Simulation summary

crystal & symmetry & case & method & energy relative to the P1 order with 71% unlike pairs [meV/atom] \\
\hline
AlGa$_2$InN$_6$Y$_2$ & P1 & P1 order with 43% unlike pairs & GGA-PBE & 0.756 \\